DFT results

Task: estimate the transition-state theory on rev-vdW-DF2//r2SCAN+rVV10 result for bis(ethylcyclopentadienyl)ruthenium adsorbed on a full inhibitor layer of 2,2,6,6-tetramethyl-3,5-heptanedione (enol) (bound by Hthd + OH* → C11H19O2* + H2O; 1.4 per nm²) on a-SiO2 with a surface OH coverage of 4.1 per nm² (1.45 nm² cell, gas at 10 Pa) (remark: not checked against measurements; one patch of a glass that a learned potential made; the reference layer relaxed to a lower form; the slab has a lower form; with estimated vibrations).
Answer: log10 of the equilibrium fractional coverage by the intact molecule, ignoring reactions (250 °C) -7.9

Q: What does transition-state theory on r2SCAN+rVV10 give for (ethylcyclopentadienyl)(pyrrolyl)ruthenium adsorbed on a full inhibitor layer of acetylacetone (enol) (bound by Hacac → C5H7O2* + ½ H2; 2.5 per nm²) on bare Ru(0001) (1.57 nm² cell, gas at 10 Pa) (remark: not checked against measurements; with estimated vibrations)?
A: The log10 of the equilibrium fractional coverage by the intact molecule, ignoring reactions (250 °C) is -5.9.